Calculated properties

## monoclinic AuSi4Sb2 (C2/m), +1% (001) biaxial strain
DFT-HSE06 results
density of states within about 0.2 eV of the Fermi level: 0.248 states/eV per atom
energy relative to the unstrained cell: 2.244 meV/atom
mean in-plane stress, positive in tension: 1.615 GPa

## cubic Be4OsGe (F-43m), using the Be4FeGe cell parameters
SCAN results
density of states within about 0.2 eV of the Fermi level: 0.132 states/eV per atom

## cubic Nb6MnMg (Pm-3)
LDA (VWN) results
remark: doubtful
density of states within about 0.2 eV of the Fermi level: 0.766 states/eV per atom

## hexagonal SrAuCu4 (P-6m2)
DFT-PBEsol results
density of states within about 0.2 eV of the Fermi level: 0.453 states/eV per atom